We ran MACE-MPA-0 (machine-learned potential) on rhombohedral CoNi3Ag4 (R3m) and found that its compression modulus is 123 GPa. When LiO2Cl (Cmcm) is calculated with rev-vdW-DF2, the compression modulus is 29 GPa. When trigonal Sc2H2ClBr3 (P3m1) is calculated with PET-MAD-S 1.6+D3(BJ) (machine-learned potential), the compression modulus is 36 GPa. We ran DFT-PBEsol on hexagonal ReCoGe (P-62m) and found that its compression modulus is 268 GPa. When hexagonal Fe6CGe2 (P-62m) is calculated with DFT-PBEsol, the compression modulus is 220 GPa. We ran PET-OMat-S (machine-learned potential) on hexagonal ordered Fe3Al0.5Ga0.5Si2 (P6/mmm) and found that its compression modulus is 173 GPa. When hexagonal ZnPd3 (P63/mmc) is calculated with PET-OMat-S (machine-learned potential), the compression modulus is 156 GPa. When tetragonal ordered KBr0.5I0.5 (P4/mmm) is calculated with DFT-PBEsol, the compression modulus is 14 GPa. We ran SevenNet-l3i5 (machine-learned potential) on monoclinic Mn3Cu11 (C2/m) and found that its compression modulus is 110 GPa. We ran SevenNet-0+D3(BJ) (machine-learned potential) on triclinic C7H7BrO4 (P-1) and found that its compression modulus is 9 GPa. When Hf3Al (Pm-3n) (on the lattice of Nb3Al) is calculated with DFT-r2SCAN, the compression modulus is 191 GPa. Measurements on PbTe (6-coordinated, Fm-3m) find a bulk modulus of 38.9 GPa. When hexagonal PbTe (P63/mmc) (initialized in the NiAs-type phase) is calculated with DFT-PBEsol, the compression modulus is 43 GPa. When trigonal CaYCu2Sn2 (P-3m1) is calculated with DFT-PBEsol, the compression modulus is 61 GPa. We ran EAM (force field) on hexagonal Mg2AgAl (P63/mmc) and found that its compression modulus is 56 GPa. We ran MACE-MPA-0 (machine-learned potential) on hexagonal Hf4AuCdC2 (P-6m2) and found that its compression modulus is 121 GPa. We ran DFT-PBEsol on monoclinic MnFePdNi (P2/m) (remark: not the ground state) and found that its compression modulus is 173 GPa. When L11 PtCu is calculated with DFT-r2SCAN, the compression modulus is 219 GPa. We ran PET-OMat-S (machine-learned potential) on tetragonal CoRh6Au (P4/mmm) (remark: not the ground state) and found that its compression modulus is 202 GPa. We ran PET-OMAD-S (machine-learned potential) on orthorhombic Al3In3P2Bi3Sb (Pmm2) and found that its compression modulus is 48 GPa. When tetragonal ZrNbAg12Sb2 (I4/mmm) (at the lattice parameters of ZrNbPd12Sb2) is calculated with PET-OMat-S (machine-learned potential), the compression modulus is 198 GPa. When tetragonal MgNa2SnSe4 (I-4) is calculated with PET-MAD-S 1.6 (machine-learned potential), the compression modulus is 24 GPa. We ran DFT-PBEsol on rhombohedral La2AlTe (R-3m) and found that its compression modulus is 51 GPa. When tetragonal PdTl2F5 (P4/mmm) is calculated with SevenNet-l3i5 (machine-learned potential), the compression modulus is 21 GPa. When AlIn2N2P (Imm2) is calculated with DFT-PBEsol, the compression modulus is 117 GPa.